Calculated properties

Pd5Si [C2/m] by DFT-r2SCAN → C44 70.3 GPa, C55 33.8 GPa, C66 53.6 GPa, C15 -1.3 GPa, C25 24.0 GPa, C35 -2.1 GPa
La3Cu2Si4 [C2/m] by DFT-r2SCAN → C11 162 GPa, C12 54.9 GPa, C13 47.3 GPa, C22 172 GPa, C23 55.5 GPa, C33 175 GPa